First-principles data

## HNEtMe adsorbed on Ru(0001), with a quarter layer of O in hcp hollows (2×2), coverage 0.99 per nm², intact
r2SCAN+rVV10 results
total Bader charge summed over the adsorbate atoms, net of nuclear charge: 0.16 e
adsorbate-induced work function change: -1.14 eV

## SiH3SiH2 adsorbed on N(CH3)2-precovered Mo(110) with 4.5 N(CH3)2 per nm², 1.12 nm² of surface per periodic cell
rev-vdW-DF2 results
remark: the layer rearranges into a higher form than its reference, and a lower one may exist; an adsorbed state may be short-lived
q_Bader(ads): -0.59 e
change in work function due to adsorption: 0.36 eV
highest harmonic vibrational frequency of the adsorbate: 2119 cm^-1

## CHCCCH2CHC on Ir(111)
rev-vdW-DF2 results
q_Bader(ads): -0.70 e
ΔΦ upon adsorption (1 adsorbate per 1.03 nm²): -0.99 eV
highest harmonic vibrational frequency of the adsorbate: 3052 cm^-1

## HNMe2 adsorbed on fluorinated α-Al2O3(0001), with 15.3 bridging F per nm², not dissociated, surface concentration 0.73E14 cm-2
r2SCAN+rVV10 results
total Bader charge summed over the adsorbate atoms, net of nuclear charge: 0.01 e
ΔE_vac on adsorption: 0.18 eV